Calculated properties

With r²SCAN+rVV10, we obtain for WMo3O12 (Cm) (remark: doubtful) a mean electron mass of 0.92 electron masses. Calculations on InCuMg2Se4 (I-4) (under an applied pressure of 6 GPa) with r²SCAN yield a mean electron mass of 0.18 electron masses. With PBEsol+D3(BJ), we obtain for InCs2I5 (P4/mmm) a mean electron mass of 0.43 electron masses. With DFT-LDA, we obtain for C12H32N2O9 (C2) (remark: doubtful) a mean electron mass of 8.93 electron masses. With rVV10, we obtain for WS2 (P-6m2) (under an applied pressure of 3 GPa) a mean electron mass of 0.58 electron masses. With GGA-PBEsol, we obtain for VNa3Te4 (P-43m) (at the lattice parameters of Ag3VTe4) a mean electron mass of 1.36 electron masses. With GGA-PBEsol, we obtain for Ta2YLaO8 (I-4) a mean electron mass of 2.50 electron masses. Calculations on AlGaSe3 (Pmm2) with GGA-PBEsol yield a mean electron mass of 0.16 electron masses. Calculations on CdBaAsF (P4/nmm) (-1.5% strain applied along the [001] axis) with GGA-PBEsol yield a mean electron mass of 0.24 electron masses. With r²SCAN, we obtain for Zn3Hg2MgTe6 (P3m1) ((10-10) plane strained biaxially by -3.6%, remaining dimensions unchanged) a mean electron mass of 0.09 electron masses. Calculations on InAlZnS2Te2 (C2) with GLLB-SC (remark: doubtful) yield a mean electron mass of 0.27 electron masses. Calculations on InGa3P4 (P3m1) (-2% biaxial strain in the (10-10) plane) with r²SCAN+rVV10 yield a mean electron mass of 0.19 electron masses. Calculations on SnCd2O4 (Fddd) with HSE yield a mean electron mass of 0.21 electron masses. Measurements on SnCd2O4 (phase not stated) find an electron mass of 0.25 m_e (film, degenerate n-type, highest value among samples, infrared plasma reflectivity). With DFT-LDA, we obtain for GeC (P3m1) a mean electron mass of 0.47 electron masses. With r²SCAN, we obtain for K4SnPb3Br12 (I4/m) a mean electron mass of 0.23 electron masses. With GGA-PBEsol, we obtain for PbCaSeO6 (P312) a mean electron mass of 0.38 electron masses. Calculations on LiCN (Pnma) with GLLB-SC (remark: doubtful) yield a mean electron mass of 1.46 electron masses. With HSE, we obtain for Li2ThBi2 (P-3m1) a mean electron mass of 0.34 electron masses. With PBEsol+D3(BJ), we obtain for La2PbI2 (R-3m) (-0.5% biaxial strain in the (001) plane) (remark: doubtful: the gap is so narrow that the bands may be inverted) a mean electron mass of 0.29 electron masses. Calculations on In4S4TeSe (Cm) with r²SCAN+D3(BJ) yield a mean electron mass of 0.39 electron masses. Calculations on C6Br3F3 (C2/c) with r²SCAN+D3(BJ) yield a mean electron mass of 0.74 electron masses. Calculations on CdGeO2 (Cm) with r²SCAN+rVV10 yield a mean electron mass of 0.46 electron masses. With r²SCAN, we obtain for KTlAu2I4 (I222) (-3.6% biaxial strain in the (010) plane) (remark: doubtful) a mean electron mass of 1.02 electron masses. Calculations on C18H10O4 (P-1) with HSE06+D3(BJ) (remark: doubtful: the cell isn't fully relaxed) yield a mean electron mass of 1.45 electron masses. Calculations on BiLaRb2S4 (P2/m) with GGA-PBEsol yield a mean electron mass of 0.40 electron masses. Calculations on AgRaSCl (P4/nmm) with HSE yield a mean electron mass of 0.27 electron masses. Calculations on Cd2SO4 (P2/c) with rev-vdW-DF2 yield a mean electron mass of 0.35 electron masses. With DFT-LDA, we obtain for C14H4S12 (P-1) (under biaxial strain of -1% in the (001) plane) a mean electron mass of 2.52 electron masses. With MS2, we obtain for Pd2TiO6 (P-31m) a mean electron mass of 0.67 electron masses. Calculations on C22H14N2 (P21/c) with r²SCAN+D3(BJ) yield a mean electron mass of 1.48 electron masses. With LAK, we obtain for RaAs2O6 (P-31m) a mean electron mass of 0.38 electron masses. Calculations on Al5Ga3PAs7 (Pm) (+0.8% strain applied along the [001] axis) with r²SCAN yield a mean electron mass of 0.16 electron masses.